Computed values

r2SCAN+rVV10 gives H2O on the pristine bixbyite In2O3 (111) surface (associative (non-dissociative) adsorption at 0.56 nm⁻²) an adsorbate binding energy Eb (more negative = stronger binding) of -1.00 eV.
DLPNO-CCSD(T)/CBS//B3LYP-D4 plus ωB97M-V/SMD solvation gives the aqueous cleavage of the B-O bond of B(OH)2-OPO(OH)2 (a cluster model of borophosphosilicate glass) by F⁻ (1 M etchant, 3 more waters treated explicitly, associative channel) (remark: this method missed its lab check) a Gibbs energy change ΔG for forming the prereaction complex from the separated reactants at 25 °C of -22.4 kJ/mol, a free energy of TS1 (B–F formation with H transfer) relative to the isolated reactants at 25 °C of 7.0 kJ/mol, a free energy of the adduct intermediate relative to the isolated reactants at 25 °C of -37.0 kJ/mol, a Gibbs free energy change ΔG on going from the separated reactants to the second TS (B–O scission) at 25 °C of -4.4 kJ/mol and a relative Gibbs energy of the post-reaction complex (25 °C, separated reactants as zero) of -41.9 kJ/mol.
ωB97X-D3(BJ) gives gaseous GeOI2⁻ (doublet, anion of: diiodooxogermanium) an E_ZPE of 0.103 eV.
RPBE//rev-vdW-DF2 gives the decomposition of surface-bound CH2NH to surface-bound CH2 and NH on silicon-terminated NiSi2(111) (remark: not checked against measurements) a reaction energy with each species adsorbed separately of 0.59 eV.
transition-state theory on HSE06-D3(BJ)//r2SCAN+rVV10 gives the reaction O-H* + Hf(MeCp)2Me(OMe) → O-Hf(MeCp)2Me* + MeOH (Hf(MeCp)2Me(OMe) = methoxo(methyl)bis(methylcyclopentadienyl)hafnium) at a full inhibitor layer of trimethoxy(propyl)silane (bound by Si(nPr)(OMe)3 + H* → SiC5H13O2* + CH4O; 2.8 per nm²), less one molecule per cell, on amorphous SiO2 with 4.1 OH/nm² (A = 1.45 nm², P = 10 Pa) (remark: not checked against measurements; a spectator ligand has slipped on or left its metal; one patch of a glass that a learned potential made; the slab has a lower form; with estimated vibrations) a log10(k_rev/s⁻¹) at 250 °C of 10.5.
r2SCAN+rVV10 gives Cu self-diffusion along the coincidence interface of Cu(111) with two sheets of 2H-MoS2 (coincidence-site match of 19:12 surface cells, θ = 6.6°, MoS2 strain -0.2%, -0.2%) (remark: the same calculation in r2SCAN missed its lab check; an idealized interface) a V_Cu migration barrier along [-101] of 0.81 eV, a V_Cu migration barrier along [1-21] of 0.81 eV, a diffusion barrier of the Cu self-interstitial along [-101] of 0.99 eV and a diffusion barrier of the Cu self-interstitial along [1-21] of 0.99 eV.
LC-ωPBE-D3(BJ)/SMD//B3LYP-D4 predicts that the aqueous reaction HF + SiF2(CH2SiH3)2 → SiH3(CH3) + SiF3(CH2SiH3) (undissociated molecules at 1 mol/L in pure water, no explicit solvent) (remark: checked against only a few measurements; the continuum hydrates HF too weakly) has a free energy of reaction ΔGr (T = 25 °C) of -112.1 kJ/mol.
ωB97M-V/SMD//B3LYP-D4 gives Zr–O bond cleavage in Zr(OH)2F-OZr(OH)3 (a cluster model of ZrO2) by HCl in aqueous solution (3 additional explicit water molecules, 1 M preassociated etchant, incoming ligand binds to the metal first) (remark: this method missed its lab check; the metal has fewer neighbors than in many solids, so may react far more easily than its film; the metal may hold too few waters; ωB97M-V's barriers on metals are below measured ones; forms with a further bridge, which can be much lower, were left out) an overall free-energy barrier ΔG‡ (25 °C, largest climb from the reactants or any earlier minimum) of 53.8 kJ/mol and a log₁₀(k_TST/s⁻¹) per bond (25 °C, [preassociated etchant] = 1 M) of 3.4.
RPBE gives C49 HfSi2 in Cmcm (remark: not checked against measurements) a ballistic conductance per unit area across the (001) plane of 0.423 ×10¹⁵ S/m², a ballistic conductance per unit area across the (100) plane of 0.375 ×10¹⁵ S/m², a ballistic conductance per unit area across the (010) plane of 0.227 ×10¹⁵ S/m², a ballistic conductance per unit area across the (110) plane of 0.369 ×10¹⁵ S/m², a ballistic conductance per unit area across the (101) plane of 0.393 ×10¹⁵ S/m² and a ballistic conductance per unit area across the (011) plane of 0.415 ×10¹⁵ S/m².
rev-vdW-DF2 gives the elementary step SiH2CH3* + * → SiHCH3* + H* on W(110) (remark: not checked against measurements) a reaction energy with each species adsorbed separately of -0.36 eV.
LAK on r2SCAN geometries gives an O atom (of a hydroxyl; neighbours In at 2.12 Å (which has 6 O), In at 2.22 Å (5 O); H at 0.974 Å; 0.97 Å from the defect) at interstitial H (charge -1; as a hydroxyl; nearest metals In at 2.4 Å, In at 2.5 Å, Zn at 2.6 Å, Zn at 2.8 Å and Ga at 3.1 Å) in InGaZnO4 in a low-density amorphous state at 5.24 g/cm³ (remark: such values missed their lab check; a learned potential made the glass; metals trap two of the electrons, and in HSE06 such forms are almost never as stable as charge +1; includes a lasting rearrangement of the glass; the sign means little, as η is near 1) a nuclear quadrupole coupling constant C_Q of ¹⁷O of 5.66 MHz and a quadrupole asymmetry parameter η of 0.91.
HSE06 on r2SCAN geometries gives an O atom (bonded to 2 In and 1 Ga at 1.87 to 2.19 Å) in non-crystalline In–Ga–Zn oxide with [In]:[Ga]:[Zn] = 2:1:1 (quenched structure 2, no defects) (remark: such values missed their lab check; a learned potential made the glass) a nuclear quadrupole coupling constant C_Q of ¹⁷O of 5.73 MHz.